Calculated properties

An O atom (neighbours Ga at 1.81 Å (which has 4 O), Zn at 2.11 Å (4 O), In at 2.24 Å (4 O), In at 2.49 Å (5 O); 2.14 Å from the defect) at an O vacancy (charge +2; the missing O was bonded to 2 In and 1 Ga; nearest metals In at 2.2 Å, Ga at 2.3 Å, In at 2.4 Å, In at 3.3 Å and Ga at 3.6 Å) in amorphous InGaZnO4 of low density (5.53 g/cm³) was studied in r2SCAN ΔSCF (remark: not checked against measurements; a learned potential made the glass; without the cell's charged background, about 0.2 eV higher per unit of positive charge), where its core-electron binding energy shift ΔCEBE of O 1s from the O mean in the defect-free film equals 0.94 eV.